| Compound | Case | Method | Remark | Segregation energy from a substitutional site in bulk NiSi (negative if bound) (most stable site) [eV] |
|---|---|---|---|---|
| Ti substituting for Si at the (011) twin boundary in MnP-type NiSi | one solute atom per 0.66 nm² | GGA-PBEsol | not checked against measurements | 0.07 |